formula  case  functional  remark  result
In_Ti substitutional defect in amorphous Ti$_{47}$N$_{33}$O$_{20}$  mean value over the sites sampled  RPBE on r²SCAN geometries  not checked against measurements; a learned potential made the glass; only 2 sites gave a value; sites were chosen for an easy hop of the host's atom  binding energy to a neighboring Ti vacancy (positive = attractive) 0.26 eV; migration energy for exchange with a neighbouring Ti vacancy 0.24 eV; ΔE$_a$ vs Ti self-diffusion, vacancy hop (barrier difference − binding) -0.98 eV
bare AlN(10-10)  surface Al atom (bonded to 3 N, and to Cl of the adsorbate; level with the adsorbate-free surface's top heavy atom; Al-N 1.88 to 1.94 Å, Al-adsorbate Cl 2.33 Å; one of 2 alike) beside the adsorbed product of the step TiCl4 → TiCl3* + Cl*, coverage 1.08 per nm²  PBEsol ΔSCF on r²SCAN+rVV10 geometries  its lab check passed, but had no case like this; its calibration, in a metal, may not carry over; the product may have lower forms  binding energy E$_b$ of the aluminum 2p3/2 level with respect to the vacuum level of the surface without adsorbates (calibrated to one measured line) 78.71 eV